Simulation summary

Crystal; System; Theory; Remark; Result
gaseous CHFCl2⁻; doublet, in loosely held pieces, anion of: dichlorofluoromethane; ωB97X-D3(BJ); -; "C-H distance 1.105 Å; C-F distance 1.345 Å; shortest C-Cl distance 1.725 Å"
monolayer H-MoTe2 on a polar monolayer of CuInP2S6; √3×√3 on 1×1 cells, rotated by 30°, the polar layer strained to fit, the polar layer's dipole away from H-MoTe2, which lies on its side without the Cu; r2SCAN+rVV10; not checked against measurements; "interlayer binding energy 18.08 meV/Å²; interlayer spacing between the facing atomic planes 3.400 Å; electrostatic potential step (vacuum above minus below) -0.468 V; electron transfer from the polar layer to H-MoTe2 -0.82 ×10¹² cm⁻²"
gas-phase reaction MoOBr4 + NH3 → MoOBr3(NH2) + HBr; -; PBE0-D3(BJ)//ωB97M-V; "not checked against measurements; the saddle lies below the separated products; the barrier from the reactants' complex may be much higher"; activation enthalpy at 298 K (one step, from separated reactants) 29.8 kJ/mol
a-InGaZnO (In:Ga:Zn = 2:2:1); mean spectrum of 8 random O atoms, quenched, defect-free, sample ID 2, 1 eV broadening applied, energy calibrant: measured ZnO peak; r2SCAN with a full core hole; "such values missed their lab check; a learned potential made the glass"; "onset of the O K-edge absorption (where the cross-section reaches 0.25 Mb) 531.74 eV; centroid of the O K-edge absorption (over 528 to 548 eV) 538.35 eV; peak energy of the O K-edge absorption (1st of 2 peaks) 533.9 eV; peak energy of the O K-edge absorption (2nd of 2 peaks) 535.7 eV"
atomistic model 4 of SiO2 on the basal planes of 4H-SiC; "Si atom (bonded to 4 C at 1.83 to 1.90 Å; 1.8 Å from the defect's centre; 1.4 Å into the 4H-SiC from the interface at the C face (000-1) of 4H-SiC) at a C dangling bond (backed by three Si) (charge 0; spin moment 1 μB; 1.0 Å into the 4H-SiC from the interface at the C face (000-1) of 4H-SiC) in a stack"; HSE06 ΔSCF; "atoms' shifts narrowly missed their lab check; one small model of the interface; the mean of any spin-split line; the frozen core made Si's shifts 12% too large in test molecules"; core-level Si 2p binding-energy shift (relative to the mean line inside the 4H-SiC without the defect) -0.15 eV
reaction Zn(C2H5)2(g) + SiHCl3(g) → Zn(SiCl3)(C2H5)(g) + C2H6(g); -; ωB97X-D3(BJ); -; "activation entropy at 298 K and 1 bar (from separated reactants, singlet path) -163.4 J/(mol K); zero-point contribution to the activation enthalpy (from separated reactants, singlet path) -5.9 kJ/mol"
gas-phase reaction AgBr → Ag + Br; -; ωB97M(2)//PBE0-D3(BJ); -; bond dissociation enthalpy at 298 K 276.2 kJ/mol
formation of ZnCl and HCl from ZnCl2 and a free H atom via gas-phase abstraction; -; ωB97X-D3(BJ); -; "Hirshfeld charge on the Zn in the first product 0.33 e; H-Cl distance (new bond in the second product) 1.28 Å; H-Cl Mayer bond order (new bond in the second product) 0.99"